## free-standing (100) slab of tetragonal (P42/nmc) ZrO<sub>2</sub> with 8 cation layers, 3 adsorbed HCl per face per 37 Å² surface unit cell, indices based on a 3.6 × 3.6 × 5.2 Å unit cell
one-shot HSE06 on r²SCAN+rVV10 orbitals and geometries results
remark: not checked against measurements; some molecules are loosely bound and turn easily; sensitive to the arrangement of H; the k-mesh can miss a band edge
electron affinity (from the bulk band edge, mean of both faces): 3.49 eV